## Y4FeGe8 (space group Pmm2, No. 25), neutral Ge_i center, 26-atom supercell, referenced to the pure elements
GGA-PBEsol results
defect formation energy: 0.67 eV

## Ni2Al3 (space group I4/mmm)
GGA-PBEsol results
D(E) averaged from about 0.4 eV below to about 0.4 eV above EF: 0.276 states/eV per atom

## Cs3BP2(110) surface (space group C2/c, No. 15), film thickness 6.6 Å
DFT-LDA results
electron affinity (EA): 0.62 eV

## ordered TiTa0.25Nb0.75C2 (space group C2/m, No. 12)
r²SCAN results
length of lattice vector a: 10.31 Å
b: 3.119 Å
c-axis length: 10.80 Å

## V3Ru4Zn(11-20) surface (space group R-3m, No. 166), film thickness 6.3 Å
r²SCAN results
D(E) averaged from about 0.2 eV below to about 0.2 eV above EF: 0.768 states/eV per atom

## NaAgIn2Te4(100) surface (space group I-42m, No. 121), film thickness 9.6 Å
HSE results
average nearest-neighbor distance: 2.767 Å
slab thickness d between the centres of the outermost atoms: 9.950 Å
shortest interatomic distance d_min: 2.617 Å

## TaNbCr3Ni (space group P2/m, No. 10)
GGA-PBEsol results
D(E) averaged from about 0.4 eV below to about 0.4 eV above EF: 1.203 states/eV per atom

## CaGa4(010) surface (space group C2/m, No. 12), film thickness 12.1 Å
HSE results
calculated band gap: 0.00 eV